Simulation summary

MgO (space group Fm-3m), Ga on Mg's site next to Li on Mg's site by HSE → metastable transition level above valence band (0/-1) 6.28 eV, metastable transition level below conduction band (0/-1) 0.26 eV, metastable transition level above valence band (-1/-2) 5.92 eV, metastable transition level below conduction band (-1/-2) 0.62 eV
monoclinic HfO2, pair made of the Li interstitial and a Hf vacancy defect by HSE (remark: the host may rearrange around v_Hf–Li_i(+1); the host may rearrange around v_Hf–Li_i(0)) → metastable transition level above valence band (+1/0) 1.52 eV, metastable transition level below conduction band (+1/0) 4.17 eV